Computed values

With PBEsol, we obtain for FeCo [Pm3̄m] (under 6 GPa pressure) a spin polarisation of the electronic states near the Fermi level of -62.01 % and a largest local spin magnetic moment μ_spin of 2.708 Bohr magnetons. Measurements on FeCo (ordered CsCl type, Pm-3m) at ambient pressure find an ordered moment of 3.05 μB (for Fe, approximate). With PBEsol, we obtain for VHf₂CN₂ [Imm2] (-4.5% (010) biaxial strain) (remark: not the ground state; doubtful) a density of states N(E) averaged over approximately EF ± 0.2 eV of 0.463 states/eV per atom, a strain energy of 103.0 meV atom⁻¹ and a mean in-plane stress (negative in compression) of -38.24 GPa. Calculations on a freestanding sheet of SnSe (isotropic in-plane strain of +2%) with GLLB-SC yield a calculated direct gap Eg,dir of 1.698 eV. Calculations on cubic SnBaO₃ [Pm3̄m] (+1% strain applied along the [001] axis) with PBEsol yield an average electron effective mass of 0.15 m_e. Measurements on SnBaO3 (cubic perovskite, Pm-3m) find an electron mass of 0.36 m_e (film, 7.6e+20 carriers per cm³, heavily n-type doped, nonparabolic band). With r2SCAN, we obtain for BaSrTi2O6 [Fm-3m] (+0.5% biaxial strain in the (001) plane) a strain energy of 0.597 meV atom⁻¹ and a mean in-plane stress (negative in compression) of 1.802 GPa. With optB88-vdW, we obtain for HgBa2Ca2Cu3O8 [P4/mmm] (+0.8% uniaxial strain along [100]) (remark: doubtful) a density of states N(E) averaged over approximately EF ± 0.4 eV of 0.142 states/eV per atom. Calculations on Pr3CdC [Pm-3m] (on the lattice of Pr3AlC) with PBE+U yield a net spin moment of 1.4 Bohr magnetons per atom. Calculations on Ti₂NbHfO₈ [P422] with PBE yield a largest local spin magnetic moment μ_spin of 0.590 Bohr magnetons. With r2SCAN, we obtain for TaSiCSn [Pmm2] (-1.5% uniaxial strain along [001]) a density of states N(E) averaged over approximately EF ± 0.2 eV of 0.599 states/eV per atom. With vdW-DF, we obtain for TiZrSr₂O₆ [I4/m] a formation energy per atom of -3.5 eV/atom. Calculations on Mg₂STe [R3m] with HSE06@PBE yield a calculated band-gap energy of 2.2 eV. Calculations on CdI2-type MgBr₂ with PBE+D3(BJ) (remark: without LO-TO splitting) yield a highest Γ-point phonon frequency of 303 1/cm.